When an aluminum–silicon defect pair (Al_Si–Si_N) in β-trisilicon tetranitride (charge +2, on the N site with 3 Si at 1.73 Å) is calculated with r2SCAN (remark: such values missed their lab check), the ΔE_B(N 1s) w.r.t. perfect bulk (initial-state approx., 1 atom, 1.4 Å from defect center) is 2.26 eV, the ΔE_B(N 1s) w.r.t. perfect bulk (initial-state approx., 1 atom, 1.9 Å from defect center) is 0.88 eV, the ΔE_B(N 1s) w.r.t. perfect bulk (initial-state approx., 1 atom, 2.0 Å from defect center) is 0.43 eV, the initial-state N 1s ΔBE referenced to the defect-free host (1 atom, distance to defect center 3.0 Å, algebraic minimum over 2 nonequivalent sites at that distance) is 2.25 eV, the N 1s BE(defective) − BE(pristine), initial state only, single atom, higher-valued of 2 kinds of site at 3.0 Å from the defect centre is 2.93 eV and the initial-state N 1s ΔBE referenced to the defect-free host (1 atom, distance to defect center 4.2 Å, algebraic minimum over 2 nonequivalent sites at that distance) is 0.89 eV.